tetragonal CoMnLi2As2 (P-4m2, tetragonal), (001) surface, 12.4-Å-thick slab
functional: DFT (PBE)
remark: doubtful
WF: 2.9 eV

K2PtCl6-type WRb2Cl6, (111) surface, 11.4-Å-thick slab
functional: DFT (PBE)
WF: 3.7 eV

orthorhombic WTiSi4 (F222, orthorhombic), (110) surface, 8.0-Å-thick slab
functional: DFT-LDA
WF: 4.5 eV

Ta3MoS8, sheet
functional: DFT (PBEsol)
WF: 6.0 eV

iron, (111) slab, ≈7 Å thick, Fe → Co substitution at the outermost Fe sites
functional: DFT (PBEsol)
WF: 4.5 eV

BaLaBi (Imm2), (010) surface, 7.8 Å film
functional: DFT (PBE)
WF: 2.7 eV

ZrTiSi2 (Pmc21), (010) surface, 15.5 Å film
functional: optB88-vdW
WF: 4.0 eV

trigonal TaSi3C4 (P3m1, trigonal), (11-20) surface, 4.7-Å-thick slab
functional: DFT (PBE)
WF: 4.4 eV

TaS2, Nb substituting for Ta in a sheet, 25% Nb
functional: RPBE
remark: doubtful
WF: 5.1 eV

orthorhombic Si2CGe (Pmn21, orthorhombic), (110) surface, 9.2-Å-thick slab
functional: DFT (PBEsol)
WF: 4.4 eV

orthorhombic PtTiSi2 (Pmn21, orthorhombic), (100) surface, 8.1-Å-thick slab
functional: DFT (PBEsol)
WF: 4.5 eV

NbSiC2, (11-20) slab, slab thickness of about 8 Å
functional: optB88-vdW
WF: 4.3 eV

tetragonal PtLaGe (I41md, tetragonal), (110) surface, 7.5-Å-thick slab
functional: r²SCAN+SOC
WF: 3.5 eV

CoNi3B2 (Fmm2), (110) surface, 5.4 Å film
functional: DFT (PBEsol)
WF: 4.6 eV

W2MoSi6 (C222), (001) surface, 6.6 Å film
functional: DFT (PBEsol)
WF: 4.4 eV

tetragonal Cu2As (P4/nmm, tetragonal), (100) surface, 5.6-Å-thick slab
functional: DFT (PBEsol)
WF: 4.8 eV